DFT results

r²SCAN run on Sc5Ge2 in Pmc21 finished: formation energy = -0.63 eV/atom
HSE run on PdTi3O8 in Pmmm finished: calculated least direct gap = 1.64 eV, density = 5.07 g/cm³
r²SCAN run on In4WO5 in C2/m finished: volume = 19.2 Å³/atom
r²SCAN run on Sn4Ge(101) surface in Imma finished: work function = 4.56 eV
r²SCAN+rVV10 run on BiCuVO5 in P21/c (remark: the magnetic order is undecided) finished: largest atomic moment = 0.67 μB, magnetisation = 0.11 T, lead of parallel spins over the best other order = -0.6 meV per magnetic atom
PET-MAD, harmonic, on a structure that the potential relaxed and DFT didn't run on NiSn2Te3 in P63/mmc finished: lowest optical phonon at Γ (negative if imaginary) by a learned potential = 13 cm⁻¹, highest phonon at Γ without the LO shift by a learned potential = 253 cm⁻¹, lowest phonon among the waves that double the cell (negative if imaginary) by a learned potential = 9 cm⁻¹, most imaginary phonon (negative, or 0 if there is none) by a learned potential = 0 cm⁻¹, top of the phonon spectrum by a learned potential = 257 cm⁻¹, mean phonon frequency by a learned potential = 115 cm⁻¹
r²SCAN run on LaMoGa in P4/nmm finished: formation energy = -0.25 eV/atom
r²SCAN run on rutile CrO2 finished: formation energy = -2.19 eV/atom [observed: formation enthalpy -582 kJ/mol (298 K)]
r²SCAN run on B3NO6 in P1 finished: volume = 17.3 Å³/atom
r²SCAN+U run on Mg3V2O5 in R-3m finished: formation energy = -2.68 eV/atom
r²SCAN+rVV10 run on Mn3CoP3 in C2/m finished: largest atomic moment = 3.66 μB, magnetisation = 0.04 T, size of the spin polarisation at Fermi level = 9 %, lead of parallel spins over the best other order = -70 meV per magnetic atom
r²SCAN run on Mn2Ga6P in Cmm2 finished: magnetic moment = 0.02 μB/atom
r²SCAN run on Ni2GaAs(101) surface in Pmn21, non-spin-polarized finished: surface energy = 1.19 J/m2
r²SCAN+rVV10 run on Ir2S3 in Pbcn finished: formation energy = -0.52 eV/atom [observed: formation enthalpy -234 kJ/mol, or -0.485 eV/atom]
r²SCAN run on Cu2TiO5 in P1 finished: formation energy = -1.59 eV/atom
r²SCAN run on Ba3Ti6Ta2O21 in P63/mcm finished: formation energy = -3.19 eV/atom